Simulation summary

- rhombohedral YCd₂SbO₆ [No. 146]: DFT (PBEsol) theoretical direct gap E_g,dir 1.860 eV
- monoclinic SrSnHgO₂Br₂ [No. 8]: HSE12s theoretical direct gap E_g,dir 3.350 eV
- hexagonal molybdenum dinitride [No. 194], at 5 gigapascals: HSE06 hybrid DFT theoretical direct gap E_g,dir 1.655 eV
- rhombohedral AlSiTe [No. 166], [1-100]–[0001] shear strain: +1.5%: HSE06 hybrid DFT theoretical direct gap E_g,dir 1.952 eV
- tetragonal RbNaCdTe₂ [No. 119]: HSE03 theoretical direct gap E_g,dir 1.672 eV
- orthorhombic germanium disulfide [No. 58]: HSE06 hybrid DFT theoretical direct gap E_g,dir 1.281 eV
- monoclinic SrGa₄O₇ [No. 15], uniaxial ε_[001] = +1.6%, ε_⊥ = 0: N12-SX theoretical direct gap E_g,dir 4.577 eV
- monoclinic AgCuAl₂S₂Te₂ [No. 5]: HISS theoretical direct gap E_g,dir 2.381 eV, hole effective mass m_h* harmonically averaged over directions 0.465 mₑ